Computed values

4H-SiC(0001)/Al2O3 interface structure, Al atom (bonded to 5 O at 1.75 to 1.94 Å; 1.6 Å into the amorphous Al2O3 from the interface at the C face (000-1) of 4H-SiC) in a stack by DFT-HSE06 (remark: one small model of the interface) → intrinsic-atomic-orbital (IAO) charge of Al (ground state) 1.28 e
amorphous Al2O3 film on amorphous SiO2, Al atom (bonded to 4 O at 1.75 to 1.85 Å; 3.6 Å from the defect's centre; 1.5 Å into the amorphous Al2O3 from the interface) at interstitial H (charge +1; 4.0 Å into the amorphous Al2O3 from the interface) in a stack by DFT-HSE06 (remark: one small model of the interface) → intrinsic-atomic-orbital (IAO) charge of Al (ground state) 1.37 e